First-principles data

- ZnIn₂S₄ (zinc indium sulfide), two-dimensional (2D) nanosheet, uniaxial ε = -3% along the shortest lattice translation: LDA (remark: doubtful) vacuum work function 6.65 eV